Computed values

Crystal	Space group	Case	Method	Remark	Result
cubic CdTe	-	Bi dopant on a Cd site (Bi_Cd)	DD-RSH-CAM	a further charge may be stable	most positive stable charge 1 e; lowest stable defect charge state 0.00 e
an extra Ru atom in amorphous Ti37Al27C36	-	relaxed from the largest voids, mean over sites	PBEsol on r2SCAN geometries	the same calculation in r2SCAN missed its lab check; a learned potential made the glass; the glass settled further at some sites; single hops understate the barrier to diffusion	solution energy at the transition state of the lowest-barrier hop (bulk Ru reference) 0.21 eV
amorphous In-Ga-Zn oxide (In:Ga:Zn = 1:3:2)	-	O atom (bonded to 2 Ga and 1 Zn; 2.94 Å from the defect) at an O vacancy (charge +2; the missing O was bonded to 1 In and 2 Ga; nearest metals Ga at 2.4 Å, In at 2.5 Å, Ga at 2.5 Å, Zn at 2.9 Å and Zn at 3.3 Å)	r2SCAN meta-GGA	such values missed their lab check; a learned potential made the glass	¹⁷O quadrupolar coupling constant C_Q 6.54 MHz; quadrupole asymmetry parameter η 0.60
Nb4N3	I4/mmm, tetragonal	one F atom captured by the N monovacancy, the lowest of the inequivalent N sites, F next to 6 Nb	RPBE on rescaled r2SCAN geometries	not checked against measurements; the lowest interstitial has a host atom off its site, which may take a high barrier to reach	binding energy of interstitial fluorine to the vacancy excluding ZPE (positive for attraction) 0.85 eV; F–vacancy binding energy (relative to interstitial F, positive for attraction, with r2SCAN ZPE correction) 0.85 eV
additional Cl atom in a-Ta50Si20N30	-	in one cell, at the most stable site, with nearby atoms Ta 2.46, Ta 2.50, Ta 2.51, Ta 2.57 Å away	r2SCAN meta-GGA	a learned potential made the glass	Bader charge Q_B of chlorine -0.78 e; estimated partial volume per Cl atom 6.7 Å3; Δr_max over all host atoms (found for Ta) 1.44 Å
zinc-blende AlP	F-43m	B on P's site, neutral, 2 unpaired electrons, 1e20 defects/cm³	HSE06 (partly with r2SCAN force constants) + T-matrix and Boltzmann transport	the same calculation in r2SCAN missed its lab check; leaves out scattering by the defect's spin or reorientation; rough, as its electronic state depends on the k-points; rough, as an atom is too loosely held to be harmonic	average rate of phonon scattering by defects at 1 THz from bond-stiffness changes alone 4.1 ns⁻¹; average rate of phonon scattering by defects at 1.5 THz from bond-stiffness changes alone 160 ns⁻¹; average rate of phonon scattering by defects at 2 THz from bond-stiffness changes alone 150 ns⁻¹; average rate of phonon scattering by defects at 3 THz from bond-stiffness changes alone 110 ns⁻¹; average rate of phonon scattering by defects at 4 THz from bond-stiffness changes alone 64 ns⁻¹; average rate of phonon scattering by defects at 6 THz from bond-stiffness changes alone 73 ns⁻¹
Mg3 adsorbed on single-layer 1T-HfS2	-	unreacted with the surface	r2SCAN+rVV10	this method missed its lab check	relative energy of the upright or heaped isomer with respect to the flat-lying isomer 0.00 eV
α-cristobalite SiO2(101) with 4.9 single silanols per nm²	-	reaction O-SiMe2(OMe)* + H2O → O-SiMe2(OH)* + MeOH (co-reactant's ligand exchange; following O-H* + SiMe2(OMe)2 → O-SiMe2(OMe)* + MeOH; the grafted Si is bonded to one O of the surface), 1.63 nm² cell	r2SCAN+rVV10	this method missed its lab check on barriers; a higher saddle may lie on the way	activation energy from the adsorbed state 1.26 eV; ΔE_TS (vs. separated reactants) 0.46 eV; E(TS) − E(adsorbed products) 1.34 eV
hexagonal GaN	-	Mg-Al pair (Mg_Ga–Al_Ga), charge 0, spin 1/2, about C1 symmetry, nucleus: Al with 4 N at 1.85 to 1.91 Å, part of the defect, 3.8 Å from the atom with the most spin	r2SCAN on HSE06 geometries	may not be the lowest state of this charge; not fully relaxed; the cell is far too small for this state; the isotropic part lacks core polarization	isotropic ²⁷Al HFCC -3.24 MHz; ²⁷Al dipolar hyperfine coupling b (A_∥ = a_iso + 2b) 0.08 MHz
orthorhombic Pca2_1 Hf0.5Zr0.5O2 with Gd and Ti on 6.25% and 3.12% of the cation sites and compensating V_O on 1.56% of the O sites	-	stress-free, one quasi-random Zr15Hf14Gd2TiO63 cell	r2SCAN+rVV10	-	average length of bonds to Ti 1.988 Å
W2C	P-31m, trigonal	vacancy-mediated migration of Pd, on W's site, paired with a vacancy of W	r2SCAN meta-GGA	-	Bader charge on Pd at the saddle point -0.28 e; Pd magnetic moment at the saddle point 0 μ_B; relaxation volume at the saddle point -2.8 Å3; closest Pd-C contact in the saddle-point configuration 2.21 Å; closest Pd-W contact in the saddle-point configuration 2.71 Å
aqueous-phase [ReO3(H2PO4)(H2O)2]	-	distorted octahedral, singlet, ligand bound by 1 phosphoryl O, protonated at phosphoryl O ×2; ligand, in any protonation state: phosphate	B3LYP-D4/C-PCM with no outer waters	-	Re–phosphoryl O bond length 2.052 Å; shortest Re=O distance 1.712 Å; longest bond length from Re to oxo 1.717 Å; minimum Re–O(H2O) bond distance 2.263 Å; longest Re–O(aqua) distance 2.290 Å
heavily Bi-doped diamond (Fd-3m, doping concentration 1.4 × 10²¹ cm⁻³, 0.781% of C lattice sites)	-	periodic array of neutral dopants, at the undoped r2SCAN lattice, no spin-orbit coupling	LAK on r2SCAN geometries	not checked against measurements; its carriers are neither clearly free nor bound	ΔE_V on doping (host-core aligned) 0.253 eV; VBM spectral weight 72 %; bismuth character of the valence band edge 9.4 %; minority-minus-majority spin splitting of the valence band maximum (VBM) 0.027 eV; doping-induced conduction band edge shift (aligned at the host cores) -0.109 eV; spectral weight retained by the conduction band edge 89 %
α-In2Se3-type monolayer of GaInSeTe2 with Te-Ga-Se-In-Te stacking from the bottom	-	the polar form is the one with its fourfold metal below, in the reversed form with its fourfold metal above, on the polar form's lattice	DFT (PBEsol)	not checked against measurements; the gap closes away from the polar form, so it's sensitive to the k-mesh	relative energy with respect to the polar structure 438.40 meV per 5-atom cell
amorphous In-Ga-O with In:Ga = 1:1	-	O atom (bonded to 1 In and 3 Ga; to 1 In and 2 Ga without the defect; 3.01 Å from the defect) at an O vacancy with one H 2.1 Å away (charge -1; as H on metal; the missing O was bonded to 2 In and 1 Ga; the metals nearest to the vacant site are Ga at 1.6 Å, In at 2.0 Å, In at 2.2 Å, In at 3.7 Å and Ga at 3.7 Å)	HSE06 on r2SCAN geometries	such values missed their lab check; a learned potential made the glass; it may ionize in a larger cell; metals trap two of the electrons, and in HSE06 such forms are almost never as stable as charge +1	¹⁷O quadrupolar coupling constant C_Q -2.72 MHz
single Mn atom adsorbed on clean GaAs(110)	-	-	HSE06+D3(BJ)//r2SCAN+rVV10	the same calculation in r2SCAN+rVV10 missed its lab check on metal adatoms	energy change on adsorbing an isolated atom on the surface (negative if bound) -2.088 eV